- diamond cubic Si (Fd-3m), N on Si's site next to Se on Si's site, charge 0, spin 1/2, about C3v symmetry, nucleus: Si with 4 Si at 2.36 Å, 5.88 Å from the atom with the most spin, mean of 6 alike: DD-PBE0 on HSE06 geometries (remark: the cell is far too small for this state; sensitive to the k-mesh) spin density integrated over the atom's Voronoi cell 0.007 electrons
- 4H-SiC, Auᵢ center, 4H polytype, charge 0, spin 1/2, about C1 symmetry, nucleus: Si with 2 C at 1.79 to 1.83 Å, 1 Au at 2.15 Å and 2 Si at 2.45 to 2.49 Å, with the most spin: r2SCAN on HSE06 geometries (remark: this charge is never the stable one) spin density integrated over the atom's Voronoi cell 0.361 electrons
- monoclinic HfO₂, Ca_Hf–Si_Hf complex, charge -1, spin 1/2, about C1 symmetry, nucleus: Hf with 7 O at 2.05 to 2.23 Å, 3.1 Å from the atom with the most spin: DD-PBE0 on HSE06 geometries (remark: this charge is never the stable one) spin density integrated over the atom's Voronoi cell -0.004 electrons
- hexagonal La₂O₃, Si_La–Y_La complex, charge 0, spin 1/2, about Cs symmetry, nucleus: Si with 4 O at 1.64 to 1.68 Å, 1 Y at 3.19 Å and 2 La at 3.24 Å, part of the defect, 3.19 Å from the atom with the most spin: DD-PBE0 on HSE06 geometries (remark: this charge is never the stable one) spin density integrated over the atom's Voronoi cell 0.004 electrons
- diamond-cubic Ge (#227), Y_Ge center, at the measured lattice, charge 0, spin 1/2, about C3v symmetry, nucleus: Ge with 3 Ge at 2.51 to 2.52 Å and 1 Y at 3.58 Å, with the most spin: DD-PBE0 on HSE06 geometries (remark: this charge is never the stable one; probably depends on the cell's size; sensitive to the k-mesh) spin density integrated over the atom's Voronoi cell 0.139 electrons
- zinc-blende GaAs (#216), Si_As–Vac_As complex, charge -1, spin 1/2, about C1 symmetry, nucleus: Ga with 4 As at 2.44 to 2.46 Å, 4.12 Å from the atom with the most spin: hybrid DFT (HSE06) (remark: this charge is never the stable one) spin density integrated over the atom's Voronoi cell 0.027 electrons, site-projected net spin of s character (PAW sphere) 0.009 electrons, l = 1 component of the spin population in the atom's PAW sphere 0.012 electrons, Nd↑ − Nd↓ in the atom's PAW sphere 0.003 electrons
- tetragonal rutile tin dioxide, Re atom occupying a Sn lattice site, charge +2, spin 1/2, about D2h symmetry, nucleus: Sn with 6 O at 2.04 to 2.14 Å, 3.22 Å from the atom with the most spin, mean of 2 alike: hybrid DFT (HSE06) spin density integrated over the atom's Voronoi cell 0.021 electrons, site-projected net spin of s character (PAW sphere) 0.019 electrons, l = 1 component of the spin population in the atom's PAW sphere 0.012 electrons, Nd↑ − Nd↓ in the atom's PAW sphere 0.004 electrons, atomic f spin population ρf (PAW sphere) 0.001 electrons
- HfZrO₄ (#7), Mg_Hf–W_Hf complex, polar orthorhombic phase, Hf and Zr in alternate (001) planes, charge +1, spin 1/2, about C1 symmetry, nucleus: W with 7 O at 1.77 to 2.27 Å, part of the defect, 3.77 Å from the atom with the most spin: PBEsol on HSE06 geometries spin density integrated over the atom's Voronoi cell -0.001 electrons
- zircon-type HfSiO₄, Ti_Hf–Vac_O complex, charge +1, spin 1/2, about Cs symmetry, nucleus: Si with 4 O at 1.62 to 1.63 Å, 3.46 Å from the atom with the most spin: DD-PBE0 on HSE06 geometries spin density integrated over the atom's Voronoi cell 0.002 electrons